Calculated properties

| formula | space group | functional | volume [Å³ per atom] |
|---|---|---|---|
| PtNiAl2 | Cm | optB88-vdW | 14.0 |